Computed values

We ran r²SCAN+rVV10 on the reaction Ge-Ge + NH3 → Ge-NH2 + H-Ge of one molecule with one Ge-Ge bond in GeSe glass (3-bond average, typical sites) (remark: barely checked against measurements; a learned potential made the glass; probably about 0.2 eV too low, to judge by coupled cluster on molecules; many such bonds gave no path; at some sites the attacked bond doesn't fully break; at some sites it includes a lasting rearrangement of the glass) and found that its transition-state energy relative to the gas-phase molecule and pristine glass is 2.23 eV. We ran r²SCAN+rVV10 on the reaction P(SiH3)3(g) + Cl* → P(SiH3)2* + SiH3Cl(g) (exchange with a surface group; the two bonds swap partners) at a surface Ge atom on chlorine-covered germanium (001) 2×1 surface (surface supercell of 2.56 nm²) (remark: not checked against measurements) and found that its ΔETS with reactants at infinite separation as reference is 0.28 eV and its energy barrier of the reverse surface reaction, from adsorbed products is 0.68 eV. We ran rev-vdW-DF2//r²SCAN+rVV10 on the etch step (*O)2SiF2 + Cl(g) → (*O)SiClF2 + *O• (Cl• breaking the Si-O back bond, from the Si side) on (0001) surface of α-quartz SiO2 with 9.7 F per nm² (cell area 1.44 nm²) (remark: r2SCAN+rVV10 missed its lab check on barriers; semilocal DFT tends to lower or remove radicals' barriers; without the halogen atom's spin-orbit coupling) and found that its saddle-point energy relative to the separated reactants is 1.09 eV. When the reaction Si-Si + H2 → Si-H + H-Si of one molecule with one Si-Si bond in amorphous SiO_x (x = 1.5) in a supercell of composition Si44O66 (at one 2.41 Å bond picked as typical, with the attacked Si bonded to 4 Si, and the leaving Si to 2 O and 2 Si at angles of 102°, 110° and 118° to the bond) is calculated with rev-vdW-DF2 on r²SCAN+rVV10 geometries (remark: barely checked against measurements; the glass is a bond-switching model; other bonds change too; probably about 0.2 eV too low, to judge by coupled cluster on molecules), the transition-state energy relative to the gas-phase molecule and pristine glass is 2.25 eV and the energy barrier relative to the most stable pre-reaction complex at the bond is 2.41 eV. We ran r²SCAN on r²SCAN+rVV10 geometries on the reaction Si-O + HBr → Si-Br + H-O of one molecule with one Si-O bond in SiO2 glass with six Si atoms per OH group (represented by Si36O75H6) (for one representative 1.61 Å Si–O bond, attacked Si coordinated by 4 O, leaving O by 2 Si, Si–O–Si angle 156°) (remark: barely checked against measurements; the glass is a bond-switching model; probably about 0.2 eV too low, to judge by coupled cluster on molecules) and found that its transition-state energy relative to the gas-phase molecule and pristine glass is 2.33 eV and its energy barrier relative to the most stable pre-reaction complex at the bond is 2.08 eV. When the reaction Si-Si + HCl → Si-Cl + H-Si of one molecule with one Si-Si bond in amorphous hydrogenated silicon-rich nitride (SiN:H) with 13 atomic percent hydrogen (simulation cell Si52N56H16) (one typical bond, r = 2.44 Å, attacked Si with CN_N = 3 and CN_Si = 1, leaving Si with CN_N = 3 and CN_Si = 1, leaving-atom angles to the bond 90°/114°/119°) is calculated with r²SCAN on r²SCAN+rVV10 geometries (remark: barely checked against measurements; the glass is a bond-switching model; probably about 0.2 eV too low, to judge by coupled cluster on molecules), the transition-state energy relative to the gas-phase molecule and pristine glass is 4.25 eV and the energy barrier relative to the most stable pre-reaction complex at the bond is 0.06 eV. When the reaction Si-O + HF → Si-F + H-O of one molecule with one Si-O bond in amorphous CaMgSi2O6 (at one 1.6 Å bond picked for a low transition state, with the attacked Si bonded to 4 O, and the leaving O to 1 Si and 2 Ca at angles of 94° and 134° to the bond) is calculated with r²SCAN on r²SCAN+rVV10 geometries (remark: barely checked against measurements; a learned potential made the glass; other bonds change too; probably about 0.2 eV too low, to judge by coupled cluster on molecules; the search is unsure in glasses with a metal; the attacked bond doesn't fully break), the transition-state energy relative to the gas-phase molecule and pristine glass is -0.23 eV. When the reaction Si-O + H2 → Si-H + H-O of one molecule with one Si-O bond in amorphous La2Si2O7 (at one 1.63 Å bond picked as typical, with the attacked Si bonded to 4 O, and the leaving O to 1 Si and 2 La at angles of 103° and 134° to the bond) is calculated with r²SCAN+rVV10 (remark: barely checked against measurements; a learned potential made the glass; other bonds change too; probably about 0.2 eV too low, to judge by coupled cluster on molecules; the search is unsure in glasses with a metal; the highest of 2 saddles), the transition-state energy relative to the gas-phase molecule and pristine glass is 2.55 eV. We ran PBE0-D3(BJ) on r²SCAN+rVV10 geometries on the reaction Si-CH3 + HBr → Si-Br + CH4 of one molecule with one Si-CH3 bond in organosilicate glass (SiCOH) with CH3/Si = 1/3 (Si30C10O55H30 model) (at one 1.84 Å Si–C linkage selected for a low-energy final state, target Si bonded to 3 O and 1 C, leaving C to 3 H and 1 Si, with Si–C–X angles of 111°, 111° and 111°) (remark: barely checked against measurements; the glass is a bond-switching model; probably about 0.2 eV too low, to judge by coupled cluster on molecules) and found that its transition-state energy relative to the gas-phase molecule and pristine glass is 1.70 eV and its energy barrier relative to the most stable pre-reaction complex at the bond is 2.18 eV. We ran rev-vdW-DF2 on r²SCAN+rVV10 geometries on the reaction B-N + HCl → B-Cl + H-N of one molecule with one B-N bond in trigonally bonded (sp²) a-BN (minimum over the sampled bonds of this type) (remark: barely checked against measurements; the glass is a bond-switching model; probably about 0.2 eV too low, to judge by coupled cluster on molecules; the molecule may have easier ways to react) and found that its transition-state energy relative to the gas-phase molecule and pristine glass is -0.49 eV. When the reaction Si-O + H2 → Si-H + H-O of one molecule with one Si-O bond in Al2SiO5 glass (3-bond average, typical sites) is calculated with PBE0-D3(BJ) on r²SCAN+rVV10 geometries (remark: barely checked against measurements; a learned potential made the glass; probably about 0.2 eV too low, to judge by coupled cluster on molecules; the search is unsure in glasses with a metal; at some sites the attacked bond doesn't fully break), the transition-state energy relative to the gas-phase molecule and pristine glass is 2.62 eV and the energy barrier relative to the most stable pre-reaction complex at the bond is 2.61 eV. We ran r²SCAN+rVV10 on the reaction Se-Se + H2 → Se-H + H-Se of one molecule with one Se-Se bond in GeSe2 glass (minimum over the sampled bonds of this type) (remark: barely checked against measurements; a learned potential made the glass; probably about 0.2 eV too low, to judge by coupled cluster on molecules; a higher saddle may lie on the way) and found that its transition-state energy relative to the gas-phase molecule and pristine glass is 0.87 eV. When the reaction Hf-O + HCl → Hf-Cl + H-O of one molecule with one Hf-O bond in amorphous Hf2Si2O5N2 (at one 2.02 Å bond picked for a low transition state, with the attacked Hf bonded to 3 O and 2 N, and the leaving O to 1 Si and 1 Hf at an angle of 104° to the bond) is calculated with PBE0-D3(BJ) on r²SCAN+rVV10 geometries (remark: barely checked against measurements; a learned potential made the glass; probably about 0.2 eV too low, to judge by coupled cluster on molecules; the search is unsure in glasses with a metal; the attacked bond doesn't fully break), the transition-state energy relative to the gas-phase molecule and pristine glass is 0.21 eV and the energy barrier relative to the most stable pre-reaction complex at the bond is 0.08 eV. When the reaction Si-CH3 + H2S → Si-SH + CH4 of one molecule with one Si-CH3 bond in non-crystalline SiC hydrogenated to 42 at.% H (cell formula Si40C44H60) (for cleavage of one typical Si–C bond of length 1.86 Å, Si center bound to 4 C, departing C bound to 3 H and 1 Si, angles at C of 107°, 113° and 114° to the bond) is calculated with PBE0-D3(BJ) on r²SCAN+rVV10 geometries (remark: barely checked against measurements; the glass is a bond-switching model; probably about 0.2 eV too low, to judge by coupled cluster on molecules; the highest of 2 saddles), the transition-state energy relative to the gas-phase molecule and pristine glass is 2.63 eV and the energy barrier relative to the most stable pre-reaction complex at the bond is 2.77 eV.